DFT results

## α-alumina (space group R-3c), W at the Al position, spin magnetic moments of 3 and 2 μB in charge states 0 and -1, respectively
DFT-r2SCAN results
remark: a lower state was found; such values missed their lab check
emission bandwidth at 0 K for hole capture by a center of charge -1: 0.69 eV

## amorphous Ga-Zn-O with Ga:Zn = 1:5, Zn atom (bonded to 4 O; 2.39 Å from the defect) at interstitial H (charge +1; as a hydroxyl; nearest metals Zn at 2.4 Å, Zn at 2.5 Å, Zn at 2.6 Å, Zn at 2.6 Å and Ga at 2.8 Å)
DFT-r2SCAN results
remark: such values missed their lab check; a learned potential made the glass; the sign means little, as η is near 1
QCC C_Q for Zn-67: -14.9 MHz
quadrupolar asymmetry: 0.98

## isolated Mn atom on TiN(111) precovered with 1 ML of NH at the next-layer N positions
transition-state theory on r²SCAN+rVV10 results
remark: this method missed its lab check on barriers; functionals disagree on its spin; an idealized termination
hopping rate per path in the easiest direction at 25 °C: 1100 s⁻¹
hopping rate per path in the easiest direction at 100 °C: 96000 s⁻¹
hopping rate per path in the easiest direction at 250 °C: 1.5e+07 s⁻¹
hopping rate per path in the easiest direction at 400 °C: 2.5e+08 s⁻¹

## *SiH3N(CH3)2 → *SiH2N(CH3)2 + *H on the Co/Si-terminated CoSi2(110) facet
optB88-vdW//rev-vdW-DF2 results
remark: the same calculation in rev-vdW-DF2 missed its lab check; it probably has a faster way to split; DFT didn't follow the whole path
transition-state energy relative to the gas-phase reactant: -0.89 eV

## cubic lanthanum oxide (space group Ia-3), Cl interstitial
DFT-HSE06 results
remark: a lower state may be missing; a further charge may be stable; the guest may have taken a host atom's site; this method missed its lab check
lowest stable charge state: -1 e

## amorphous In-Ga-O with In:Ga = 3:1, O atom (bonded to 3 In; 3.81 Å from the defect) at an O vacancy holding one H (charge +1; as H on metal; the missing O was bonded to 4 In; nearest metals In at 2.0 Å, In at 2.2 Å, In at 2.4 Å, In at 2.6 Å and In at 3.3 Å)
DFT-r2SCAN results
remark: not checked against measurements; a learned potential made the glass; without the cell's charged background, about 0.2 eV higher per unit of positive charge; with the core hole its sign may differ
initial-state O 1s core-level shift (CLS) from the mean O binding energy in the defect-free film: -0.18 eV
initial-state contribution to the O 1s binding energy shift, referenced to the same atom with no defect present: 0.00 eV

## Hf0.5Zr0.5O2:Ce (Pca2₁, Ce on 12.5% of cation sites), (111) film with εxx = εyy = -2% in the film plane, one Hf14Zr14Ce4O64 SQS supercell, all polar units switched together via the tetragonal phase
HSE06 on r²SCAN+rVV10 geometries results
computed Eg (at the transition state): 4.1 eV

## cubic rhodium aluminide (space group Pm-3m), Sc diffusion via vacancies, substitutional on the Al site, paired with V_Al
optB86b-vdW on r²SCAN geometries results
remark: not checked against measurements
solute–vacancy binding energy (positive = attractive): 0.03 eV